DFT results

* cubic LiI(110) surface, t_film = 10.5 Å: r2SCAN surface formation energy 0.2 J/m²
* Al4NiPtRu2 [R-3m], neutral interstitial H, cell size N_atoms = 32: r2SCAN mean density of states in a window of roughly ±0.4 eV centred on EF 0.360 states/eV per atom
* TaHfSe [P4/nmm], free-standing 2D crystal, N = 2 layers: r2SCAN+D3(BJ) energy of cleavage 0.7 J/m²
* TlKRb2I4 [P2/m], neutral Tl vacancy, 32-atom simulation cell, with respect to the elemental phases: LDA (remark: doubtful: it includes the strain energy of another functional's geometry) energy of formation 2.2 eV
* Sr2NaO6At [Fm-3m]: HSE06 bulk modulus K 85 GPa
* Fe2CsSe3(110) surface [Cmcm], t_film = 14.8 Å: r2SCAN calculated VBM–CBM gap 0.0 eV
* NiFe5(010) surface [C2/m], t_film = 14.6 Å: PBEsol (remark: not the ground state; doubtful) work function Φ 4.0 eV
* GaAlPt6 [I-42m]: BEEF-vdW calculated VBM–CBM gap 0.0 eV
* La2SbO2 [I4/mmm], (101) surface, 3.8 Å film: vdW-DF-cx (remark: doubtful: the cells may differ in a second way, such as a distortion that only some of them made, so their differences needn't come from the stated change) work function Φ 3.0 eV
* AlY4S3 [Cmmm]: HSE03 mean density of states in a window of roughly ±0.4 eV centred on EF 0.315 states/eV per atom
* InTiY2N [P4/mmm], substitutional vanadium impurity at the Ti site, 25% V doping: PBEsol mean density of states in a window of roughly ±0.4 eV centred on EF 0.649 states/eV per atom, spin polarisation of the electronic states near the Fermi level 4.23 %, total spin magnetic moment of the cell 4.874 Bohr magnetons, largest on-site spin moment 1.319 Bohr magnetons
* Ga2Zn2Ag7(010) surface [Imm2], t_film = 11.7 Å: HSE06 (remark: doubtful: it includes the strain energy of another functional's geometry) surface formation energy 0.8 J/m²
* Cu4BaP2(110) surface [C2/m], t_film = 11.4 Å: HSEsol+SOC work function Φ 4.7 eV
* RhP3 [Im-3], substitutional Ru impurity at the Rh site, sublattice concentration 1/8: r2SCAN substitution energy 0.3 eV
* TlNa2SbI6 [R3], neutral Na vacancy (site 1 of 2), cell size N_atoms = 30: r2SCAN mean outward relaxation of the nearest neighbours around the defect 0.027 Å, max. displacement of host atoms 0.627 Å
* VZr2NaF11 [C2/m], substitutional S impurity at the F site (site 4 of 5), sublattice concentration 1/22: rMS-RPBEl total spin magnetic moment of the cell 5 Bohr magnetons, largest on-site spin moment 2.319 Bohr magnetons
* 1T-TiTe2 [P-3m1], substitutional Ge impurity at the Te site, sublattice concentration 1/18: rVV10 substitution energy 1.7 eV
* GaCuGe3 [P3121]: optPBE-vdW (remark: doubtful: it includes the strain energy of another functional's geometry) E_form 0.2 eV/atom
* LaCuAlSi2 [I-4m2], (100) surface, 4.1 Å film: WC (remark: doubtful) mean density of states in a window of roughly ±0.2 eV centred on EF 0.750 states/eV per atom
* Bi5SbS9 [Cm]: rev-vdW-DF2 volume per atom 26 Å³/atom
* Sc2InN3 [P4/nmm], (001) surface, 13.6 Å film: PBEsol surface formation energy 0.9 J/m²
* Sn5PbSeS5 [P1]: r2SCAN (remark: doubtful: it relaxed to a cell whose proportions differ from the given one's by over 8%) volume per atom 27 Å³/atom
* Hf2Si(100) surface [I4/mcm], t_film = 13.0 Å: r2SCAN+SOC mean density of states in a window of roughly ±0.2 eV centred on EF 0.559 states/eV per atom
* Zn2Sc(10-10) surface [P63/mmc], t_film = 9.0 Å: optPBE-vdW calculated VBM–CBM gap 0.0 eV